DFT results

the gas-phase dissociative ionization e⁻ + EtSH → CH3CH2S⁺ (rearranged) + H + 2 e⁻, parent molecule: ethanethiol
functional: r2SCAN-D4//ωB97X-D3(BJ)
remark: not checked against measurements
thermochemical reaction threshold ΔE(0 K): 10.72 eV

amorphous phase of InGaZnO$_4$ (3 K/ps quench), Zn atom (bonded to 4 O; 3.36 Å from the defect) at an O vacancy holding one H (charge +1; as H on metal; the missing O was bonded to 2 In and 1 Zn; nearest metals Zn at 1.8 Å, In at 2.1 Å, In at 2.1 Å, Ga at 3.3 Å and Zn at 3.5 Å)
functional: LAK on r2SCAN geometries
remark: such values missed their lab check; a learned potential made the glass
nuclear quadrupole coupling constant C_Q of ⁶⁷Zn: -26.4 MHz

amorphous oxide with a metal composition of In:Ga:Zn = 1:1:2, O atom (neighbours Ga at 1.89 Å (which has 3 O), Zn at 1.98 Å (4 O), Zn at 2.07 Å (4 O), In at 2.27 Å (6 O); 2.43 Å from the defect) at an O vacancy (charge 0; the missing O was bonded to 2 Ga and 1 Zn; nearest metals Ga at 1.4 Å, Ga at 1.4 Å, Zn at 2.1 Å, In at 3.1 Å and Zn at 3.2 Å)
functional: r2SCAN ΔSCF
remark: not checked against measurements; a learned potential made the glass
O 1s XPS binding energy shift vs. the mean over O atoms in the defect-free film: 0.24 eV

unmodified iridium (111), ordered monolayer of the phosphonic acid C8H19O3P (R-PO(OH)2 → RPO3H* + ½ H2, R = octyl), 4.49 molecules per nm², 2 per cell
functional: BEEF-vdW on rev-vdW-DF2 geometries
remark: this kind of calculation missed its lab check; such changes were mostly too negative
Φ$_{coated}$ − Φ$_{uncoated}$: -2.24 eV

unmodified cobalt (0001), ordered monolayer of the sulfonic acid C18H38O3S (R-SO3H → RSO3* + ½ H2, R = octadecyl), 3.17 molecules per nm², 1 per cell
functional: BEEF-vdW on rev-vdW-DF2 geometries
remark: this kind of calculation missed its lab check; such changes were mostly too negative
Φ$_{coated}$ − Φ$_{uncoated}$: 0.03 eV

cubic diamond (carbon), interstitial titanium (Ti$_{\mathrm{i}}$), neutral, 1e20 defects/cm³
functional: PBEsol (partly with r2SCAN force constants) + T-matrix and Boltzmann transport
remark: the same calculation in r2SCAN missed its lab check; from a small supercell, whose images affect the defect strongly
LTC at room temperature with a 20 nm boundary MFP: 54.3 W/m-K
LTC at room temperature with a 100 nm boundary MFP: 121 W/m-K
LTC at room temperature with a 1000 nm boundary MFP: 219 W/m-K

Si atom at the [1-100]-axis symmetric tilt grain boundary on the (11-23) plane of hcp Ru, one solute atom per 0.83 nm²
functional: r2SCAN
remark: not checked against measurements; the host has moments that may be an artifact
energy change on moving the solute from a substitutional site in bulk Ru to its most stable site on either fracture surface: -1.90 eV

Ti5Si3 in P63/mcm, interstitial Ti
functional: r2SCAN
remark: not checked against measurements; its lowest form is Ti on Si's site plus Si interstitial; uses lower magnetic states in which it wasn't relaxed
pressure derivative of the migration enthalpy, ∂H$_m$/∂p, for hops along c: -1.6 Å³
Vineyard attempt frequency along c: 130 THz
magnitude of the imaginary frequency at the saddle point along c: 4.7 THz

gaseous SiHBr2⁺, singlet, cation of: dibromosilyl radical
functional: ωB97X-D3(BJ)
Hirshfeld charge on Si: 0.59 e
Hirshfeld charge on H: 0.03 e
Hirshfeld atomic charge of each Br: 0.19 e

MoF$_4$Cl⁺ + Cl dissociation pathway of isolated MoF$_4$Cl$_2$⁺
functional: ωB97M-V//ωB97X-D3(BJ)
remark: not checked against measurements
dissociation energy at 0 K: 0.53 eV

HCOOH on the bare (110) surface of rutile SnO$_2$, coverage 0.78 per nm², reacted: split into CHO2 (on Sn) and H (on O), 1 O-H bond opened
functional: HSE06-D3//r2SCAN+rVV10
remark: depends on the slab's thickness; other products may be lower
reactive adsorption energy relative to the gas-phase molecule (negative = exothermic): -2.96 eV

gas-phase ligand exchange between AlH(CH$_3$)$_2$ and SiH$_2$Cl$_2$ to form AlH(CH$_3$)Cl and SiH$_2$ClCH$_3$
functional: PW6B95-D3(BJ)//ωB97X-D3(BJ)
remark: not checked against measurements
enthalpy of reaction at 298 K: -81.9 kJ mol⁻¹

gaseous SiH3(CH2tBu), name: (neopentyl)silane
functional: CCSD(T)//ωB97X-D3(BJ)
remark: not checked against measurements
vertical ionization potential: 10.56 eV
adiabatic ionization energy (AIE): 9.55 eV

amorphous HfO2 with 6.7 OH per nm², tetrakis(dimethylamido)hafnium adsorbed on a full inhibitor layer of trimethoxy(phenyl)silane (bound by SiPh(OMe)3 + H* → SiC8H11O2* + CH4O; 2.5 per nm²), 1.19 nm² cell
functional: r2SCAN+rVV10
remark: one patch of a glass that a learned potential made
smallest adsorbate–inhibitor H–H separation: 2.14 angstrom
Δz of the precursor's Hf from the undisturbed layer's top heavy atom, positive above it: 1.4 angstrom
q$_{Bader}$ of the adsorbed molecule: 0.01 e

clean Si$_{0.5}$Ge$_{0.5}$(001)-(2×1) surface, pseudomorphically strained to Si (−2.0% strain), reaction Si2H6(g) → Si2H5* + H* (dissociative adsorption) at the two atoms of one dimer (bare Ge and bare Ge), 2.36 nm² cell
functional: transition-state theory on RPBE//r2SCAN+rVV10
remark: r2SCAN+rVV10 missed its lab check on barriers; one random arrangement of the alloy
log10(rate/s⁻¹) per free site from the gas at 1 Torr, 400 °C: -5.1
log10(rate/s⁻¹) per free site from the gas at 1 Torr, 600 °C: -3.6
log10(rate/s⁻¹) per free site from the gas at 1 Torr, 800 °C: -2.7
log10(rate/s⁻¹) per free site from the gas at 1 Torr, 1000 °C: -2.0

L12 ZrRh$_3$, r2SCAN structure
functional: PBEsol
mean Fermi velocity v$_F$: 5.29 ×10⁵ m/s

Si-O bond breaking by F⁻(aq) in SiO$_2$ modeled as a Si(OH)F$_2$-OSiH$_3$ cluster, 1 further explicit water, etchant at 1 mol/L, associative path
functional: r2SCAN-D4/SMD//B3LYP-D4
remark: this method missed its lab check; the change with temperature is unreliable; with so few waters the separated reactants lie too high, so the etchant seems too reactive
log10 k (Eyring, per bond, k in s⁻¹, 80 °C, 1 M etchant): 2.2

Si dangling bond back-bonded to three Si atoms near the Si$_2$N$_2$O/Si(001) interface, 1.0 Å into the Si from interface 2, total charge -1, reaction: Si-H + H in a bond of the channel → bare Si + H2
functional: HSE06
remark: one path at one site in one model; the bonds that change differ from those named; this method missed its lab check
energy of the initial state relative to the neutral dangling bond alone, H2 in the gas and an electron at the conduction edge of Si: -0.53 eV
energy of the transition state relative to the neutral dangling bond alone, H2 in the gas and an electron at the conduction edge of Si: 1.48 eV

*C$_2$H$_5$ → *CH$_3$CH + *H on the Al/Ni-terminated NiAl(110) facet
functional: harmonic transition-state theory on r2SCAN+rVV10//rev-vdW-DF2
remark: the same calculation in rev-vdW-DF2 missed its lab check on barriers
log10 k$_{fwd}$ (s⁻¹) at 200 °C: 6.8
log10 k$_{fwd}$ (s⁻¹) at 300 °C: 7.9
log10 k$_{fwd}$ (s⁻¹) at 400 °C: 8.6
log10 of the reverse reaction rate per site in s⁻¹ at unit coverages and 300 °C: 8.2

solution reaction NH$_3$ + Sn(OH)$_3$(OSn(OH)$_3$) → Sn(OH)$_3$(NH$_2$) + Sn(OH)$_4$ (solvent: water), undissociated molecules at 1 mol/L in pure water, no explicit solvent
functional: ωB97M-V/SMD//B3LYP-D4
remark: checked against only a few measurements
free-energy change ΔG from reactants to products at 25 °C: 7.7 kJ mol⁻¹
electronic reaction energy: 29.3 kJ mol⁻¹

decomposition of surface-bound CH$_3$C(CH$_2$)OH to surface-bound CH$_3$C(CH)OH and hydrogen adatom on Rh(211)
functional: RPBE//rev-vdW-DF2
transition-state energy relative to the adsorbed reactant: 0.36 eV
E$_{TS}$ − E(gas-phase reactant): -0.34 eV

SiO$_2$(0001) (α-quartz, 9.7 geminal SiOH/nm²), etch step (*O)2SiF2 + PF5(g) → (*O)SiF3 + *OPF4 (PF5 breaking the Si-O back bond), 1.44 nm² cell
functional: HSE06-D3(BJ)//r2SCAN+rVV10
remark: r2SCAN+rVV10 missed its lab check on barriers
ΔE‡ relative to the adsorbed reactants: 3.18 eV
barrier height relative to the separated reactants: 2.79 eV
E$_a$,rev: 0.53 eV
largest energy rise from any state to a later one on the reaction profile (overall barrier): 3.18 eV

P63/mmc Al3Ir(11-20) with a flat, clean surface, primitive surface cell
functional: LAK + Boltzmann transport
remark: the same calculation in r2SCAN missed its lab check on pure metals
complement of the specularity parameter, 1 - p (0 for specular scattering): 0.132
surface-scattering contribution to the resistivity–thickness product per surface, thick-film limit, averaged over current directions: 6.22 μΩ cm nm
dρ/d(1/t) per surface in the thick-film limit, J ∥ [1-100]: 11.72 μΩ cm nm
dρ/d(1/t) per surface in the thick-film limit, J ∥ [0001]: 0.84 μΩ cm nm
diffuse scattering fraction 1 - p before relaxation (0 for specular scattering): 0.296
surface-scattering contribution to the resistivity–thickness product per surface, thick-film limit, for fully diffuse scattering (p = 0): 47.23 μΩ cm nm

aluminum nitride, lithium–oxygen defect pair (Li$_{\mathrm{Al}}$–O$_{\mathrm{N}}$), in its lowest form at each charge
functional: HSE06
remark: not checked against measurements
algebraically smallest eigenvalue of P$_{ij}$, the elastic dipole tensor, in the -1 charge state with E$_F$ at the valence-band edge (positive if the crystal expands): -5.3 eV
second-largest principal value of the elastic dipole tensor P$_{ij}$ at q = -1 with the Fermi level at the valence band edge (positive sign for expansion): 5.7 eV
maximum eigenvalue of the elastic dipole tensor P$_{ij}$ for q = -1 and E$_F$ = E$_{VBM}$ (positive = expansive): 7.1 eV

a-Ta$_2$O$_5$ (4.7 OH/nm²), reaction O-H* + Hf(MeCp)2Me(OMe) → O-Hf(MeCp)2Me* + MeOH (Hf(MeCp)2Me(OMe) = methoxo(methyl)bis(methylcyclopentadienyl)hafnium), 1.27 nm² cell
functional: ωB97M-V//r2SCAN+rVV10
remark: r2SCAN+rVV10 missed its lab check on barriers; one patch of a glass that a learned potential made; the adsorbed molecule has a nearly broken bond; the slab has a lower form
transition-state energy relative to the adsorbed state: 0.86 eV

wurtzite GaN with 16.7% B on the cation sublattice, (0001) film at 0% biaxial strain, one quasi-random Ga40B8N48 cell
functional: LDA
remark: not checked against measurements; functionals disagree widely
thickness-mode electromechanical coupling coefficient kt²: 3.6 %

gaseous InMe⁻, doublet, anion of: methylindium
functional: ωB97X-D3(BJ)
remark: more diffuse functions might bind the anion more
zero-point vibrational energy: 0.889 eV
smallest harmonic wavenumber: 376 cm-1
ω$_{max}$ (harmonic): 3078 cm-1

Si(110) covered with hydrogen except at the reacting site, band of the antisymmetric deformation of SiH3 bonded to Si (2 modes per cell) at the reacting site after the step SiH4(g) → SiH3* + H* (at two bonded surface atoms (bare Si and bare Si)), 1.3 nm² cell
functional: r2SCAN+rVV10
remark: the product may have lower forms
intensity-weighted average harmonic wavenumber: 936 cm-1
ω$_{harm}$ (D in place of H): 671 cm-1

CH3C(CH2)N adsorbed on Si-terminated hexagonal MoSi2(10-11)
functional: rev-vdW-DF2
sum of net atomic Bader charges over the adsorbate: -1.33 e
work-function difference between the surface with and without the adsorbate, one adsorbate per 1.07 nm²: -0.77 eV
highest harmonic vibrational frequency of the adsorbate: 3022 cm-1

anion dissociation (AlHI⁻ → AlI⁻ + H, gas phase)
functional: ωB97M-V//ωB97X-D3(BJ)
remark: not checked against measurements
dissociation energy at 0 K: 3.01 eV

extra Zn atom in organosilicate glass (SiCOH) whose bridges are one-quarter CH$_2$, charge +1, Fermi level at mid-gap, mean over cells' lowest sites
functional: r2SCAN
remark: not checked against measurements; the glass is a bond-switching model
insertion energy relative to bulk Zn: 2.74 eV
E$_{sol}$ vs. isolated Zn atom: 1.26 eV

amorphous oxide with a metal composition of In:Ga:Zn = 1:2:1, Ga atom (bonded to 4 O at 1.82 to 1.94 Å), defect-free, quenched sample 1
functional: r2SCAN with semicore states
remark: such values missed their lab check; a learned potential made the glass; the sign means little, as η is near 1
⁷¹Ga quadrupolar coupling constant C_Q: 24.9 MHz